In$_{3}$GaSb$_{4}$ (No. 121)
functional: r2SCAN
ΔE vs. P-4m2 order: -4.585 meV atom⁻¹

Ga$_{3}$BP$_{4}$ (No. 121), Fmm2 site ordering
functional: PBEsol
ΔE vs. P-4m2 order: -56.84 meV atom⁻¹

Cs$_{3}$RbSe$_{2}$ (No. 69)
functional: HSE06
ΔE vs. P-4m2 order: -0.846 meV atom⁻¹

Tl$_{2}$SbBi (No. 216)
functional: LDA
remark: doubtful: it includes the strain energy of another functional's geometry
ΔE vs. P-4m2 order: 0.561 meV atom⁻¹

Mg2CdZnTe4 (Pmm2)
functional: PBEsol
ΔE vs. P-4m2 order: -3.589 meV atom⁻¹

Ti$_{2}$RhNiAg$_{2}$Al$_{2}$ (No. 99)
functional: rev-vdW-DF2
remark: doubtful: it includes the strain energy of another functional's geometry
ΔE vs. P-4m2 order: 60.63 meV atom⁻¹

Hg$_{4}$SSe$_{2}$Te (No. 121)
functional: PBEsol
ΔE vs. P-4m2 order: 1.028 meV atom⁻¹

Ga4NPAs2 (I-42m)
functional: SOGGA11
ΔE vs. P-4m2 order: -6.428 meV atom⁻¹

NiSiP$_{2}$ (No. 160)
functional: RPA@r2SCAN
ΔE vs. P-4m2 order: 22.57 meV atom⁻¹

silver gallium ditelluride (No. 46)
functional: mBEEF
remark: doubtful: it includes the strain energy of another functional's geometry
ΔE vs. P-4m2 order: 37.80 meV atom⁻¹

copper indium selenide (No. 46), Ima2 site ordering
functional: N12
remark: doubtful: it includes the strain energy of another functional's geometry
ΔE vs. P-4m2 order: 27.19 meV atom⁻¹

HgCdSeTe (No. 42)
functional: LDA
remark: doubtful: it includes the strain energy of another functional's geometry
ΔE vs. P-4m2 order: -0.508 meV atom⁻¹

In4BiAs2Sb (C222), C222 order
functional: r2SCAN
ΔE vs. P-4m2 order: 0.434 meV atom⁻¹

CsK$_{3}$S$_{2}$ (No. 122)
functional: r2SCAN
ΔE vs. P-4m2 order: -4.583 meV atom⁻¹

Ti$_{2}$CrCoPt$_{2}$Al$_{2}$ (No. 99)
functional: PET-OMat-S (machine-learned potential)
ΔE vs. P-4m2 order: 45.13 meV atom⁻¹

Ta2OsIr2NiZn2 (C222), C222 order
functional: PBEsol
remark: doubtful
ΔE vs. P-4m2 order: 3.712 meV atom⁻¹

Cd$_{4}$S$_{2}$SeTe (No. 121)
functional: B3LYP
remark: doubtful: it includes the strain energy of another functional's geometry
ΔE vs. P-4m2 order: -3.156 meV atom⁻¹

Cs$_{2}$BaCdAs$_{2}$ (No. 5)
functional: HSE06
ΔE vs. P-4m2 order: -7.272 meV atom⁻¹

Ti$_{2}$Rh$_{2}$Co$_{2}$ZnAl (No. 74)
functional: HSE03
remark: doubtful: it includes the strain energy of another functional's geometry
ΔE vs. P-4m2 order: -5.726 meV atom⁻¹

ZrTiMn$_{2}$Co$_{2}$ (No. 44)
functional: r2SCAN
remark: doubtful: it includes the strain energy of another functional's geometry
ΔE vs. P-4m2 order: 0.233 meV atom⁻¹